Computed values

Nb in contact with ZnS(001) was studied in r²SCAN, where its interface energy equals -0.59 J/m2.
Pm-3m AuZn(100) on R3m Sb2TeSe2(0001) was studied in r2SCAN+rVV10 (remark: this method failed a lab check: work of separation), where its separation work equals 0.66 J/m2.
Within r2SCAN+rVV10 with HSE06 band edges, Sr₃As₄(110) [Fdd2]/CuGaO₂(011̄2) [R3̄m] is found to have a valence-band edge of Sr₃As₄ above that of CuGaO₂ of 1.23 eV and a conduction-band edge of Sr₃As₄ above that of CuGaO₂ of -0.08 eV.
Within r2SCAN+rVV10 with HSE06 band edges, the TaIr₃(100) [Pm3̄m]/Ba₂ZrO₄(001) [I4/mmm] interface (remark: this method failed a lab check: a barrier's change between two metals on one substrate) is found to have a Schottky barrier to the conduction band of 0.26 eV and a Schottky barrier to the valence band of 4.35 eV.
Within r2SCAN+rVV10, the Sn(100)/LaScO₃(100) interface (remark: this method failed a lab check: a work of adhesion's change between two substrates) is found to have an ideal work of separation (W_sep) of 0.86 J/m2, a W_ad (capped at 2γ_metal) of 0.86 J/m2 and a contact angle of 63 deg.
Rh/a-Al₂O₃ was studied in r2SCAN with HSE06 band edges (remark: a learned potential made the glass; doubtful), where its Schottky barrier to the valence band equals 3.474 eV.
Within r²SCAN, LaIr₅ in contact with CdZnTe₂(110) is found to have an interface energy of -0.07 J/m2.
P6/mmm LaGa2(0001) on Pnma BiF3(100) was studied in r2SCAN+rVV10, where its minimum interfacial distance equals 2.36 angstrom and its dipole-induced potential shift at the interface equals -0.45 eV.
Measurements on Hf on HfO2 find a Schottky barrier for electrons of 2.15 eV (passive film grown on the metal, in electrolyte, internal photoemission). the Hf(0001) [P6₃/mmc]/HfO₂(111) [Fm3̄m] interface was studied in r2SCAN+rVV10 with HSE06 band edges (remark: this method failed a lab check: a barrier's change between two metals on one substrate), where its Schottky barrier to the conduction band equals 0.92 eV and its Schottky barrier to the valence band equals 4.52 eV.
Within a dielectric-dependent hybrid+SOC, a PbHf₀.₇₅Ti₀.₂₅O₃/PbZr₀.₅Sn₀.₅O₃ heterostructure on PbZr₀.₅Sn₀.₅O₃(001) is found to have a valence-band edge of PbHf₀.₇₅Ti₀.₂₅O₃ above that of PbZr₀.₅Sn₀.₅O₃ of 0.098 eV, a calculated energy gap of PbHf₀.₇₅Ti₀.₂₅O₃ of 3.342 eV and a calculated energy gap of PbZr₀.₅Sn₀.₅O₃ of 3.577 eV.
the InTe(100) [Fm3̄m]/Sr₃GeO(010) [Pnma] interface was studied in r2SCAN+rVV10 (remark: this method failed a lab check: work of separation), where its separation work equals 1.27 J/m2.
Pt₃Sr/a-SiO₂ was studied in r²SCAN (remark: a learned potential made the glass), where its Φ_m,eff equals 3.352 eV, its work function of the metal surface exposed by separating the interface equals 2.261 eV and its rigid work of separation equals 1.375 J/m2.